DFT results

## BaTbAgTe3 (Cmcm)
r2SCAN+rVV10 results
number of electrons in occupied 4d states per Ag atom: 9.9
occupied Ag 4d band centre relative to the VBM: -4.41 eV
number of electrons in occupied 5p states per Ba atom: 6.0
occupied Ba 5p band centre relative to the VBM: -13.58 eV
number of electrons in occupied 5d states per Tb atom: 1.9
number of electrons in occupied 5s states per Te atom: 1.8

## C19H17Cl2PPd (P-1)
r2SCAN+rVV10 results
number of electrons in occupied 3p states per Cl atom: 5.5
occupied Cl 3p band centre relative to the VBM: -2.18 eV

## Tl2PbV3F12 (C2/m)
r2SCAN+U results
number of electrons in occupied 6p states per Pb atom: 0.6
centre of gravity of the occupied Pb 6p states with respect to the Fermi energy: -6.89 eV
number of electrons in occupied 3d states per V atom: 3.1
centre of gravity of the occupied V 3d states with respect to the Fermi energy: -2.93 eV
number of electrons in occupied 2p states per F atom: 5.6
centre of gravity of the occupied F 2p states with respect to the Fermi energy: -6.41 eV

## La2IrO5 (I4/m)
r2SCAN results
number of electrons in occupied 5d states per La atom: 1.1
occupied La 5d band centre relative to the VBM: -3.43 eV
number of electrons in occupied 4f states per La atom: 0.2
occupied La 4f band centre relative to the VBM: -2.33 eV
number of electrons in occupied 5d states per Ir atom: 6.6
occupied Ir 5d band centre relative to the VBM: -4.18 eV

## HfCuGa2 (P4/mmm)
r2SCAN results
number of electrons in occupied 4p states per Ga atom: 2.3
centre of gravity of the occupied Ga 4p states with respect to the Fermi energy: -3.63 eV

## SrPtZn6 (P4/mmm)
r2SCAN results
number of electrons in occupied 5d states per Pt atom: 9.5
centre of gravity of the occupied Pt 5d states with respect to the Fermi energy: -3.34 eV
number of electrons in occupied 3d states per Zn atom: 10
centre of gravity of the occupied Zn 3d states with respect to the Fermi energy: -7.38 eV

## N3S4O2F (P21/c)
r2SCAN+rVV10 results
number of electrons in occupied 2p states per F atom: 5.3
occupied F 2p band centre relative to the VBM: -5.98 eV

## Cs2LaNp3O12 (C2/m)
r2SCAN+U results
number of electrons in occupied 5p states per Cs atom: 6.0
occupied Cs 5p band centre relative to the VBM: -6.73 eV
number of electrons in occupied 5d states per La atom: 1.0
occupied La 5d band centre relative to the VBM: -2.79 eV
number of electrons in occupied 4f states per La atom: 0.2
occupied La 4f band centre relative to the VBM: -1.71 eV

## NbPt12Ga3 (P4/mmm)
r2SCAN results
number of electrons in occupied 4d states per Nb atom: 4.0
centre of gravity of the occupied Nb 4d states with respect to the Fermi energy: -4.08 eV
number of electrons in occupied 5d states per Pt atom: 8.9
centre of gravity of the occupied Pt 5d states with respect to the Fermi energy: -3.63 eV
number of electrons in occupied 4s states per Ga atom: 1.3
centre of gravity of the occupied Ga 4s states with respect to the Fermi energy: -6.94 eV

## Y3Mg3PdPtCu (P-6)
r2SCAN results
number of electrons in occupied 4d states per Y atom: 2.2
centre of gravity of the occupied Y 4d states with respect to the Fermi energy: -2.09 eV
number of electrons in occupied 4d states per Pd atom: 9.4
centre of gravity of the occupied Pd 4d states with respect to the Fermi energy: -3.38 eV
number of electrons in occupied 5d states per Pt atom: 9.1
centre of gravity of the occupied Pt 5d states with respect to the Fermi energy: -3.60 eV

## Cu2AsSe2S (Cmc21)
r2SCAN results
number of electrons in occupied 3d states per Cu atom: 9.7
centre of gravity of the occupied Cu 3d states with respect to the Fermi energy: -2.31 eV
number of electrons in occupied 4s states per As atom: 1.8
centre of gravity of the occupied As 4s states with respect to the Fermi energy: -10.82 eV
number of electrons in occupied 4p states per As atom: 2.8
number of electrons in occupied 4p states per Se atom: 4.6

## ordered Sc0.25Ga0.75N (Cm)
r2SCAN results
number of electrons in occupied 2p states per N atom: 4.3
occupied N 2p band centre relative to the VBM: -2.06 eV